DFT results

Q: What does r2SCAN+rVV10 give for Fm-3m Ag(110) on P4mm BaTiO3(110), fit 2 (remark: this method failed a lab check: work of separation)?
A: The ideal work of separation (W<sub>sep</sub>) is 0.903 J/m².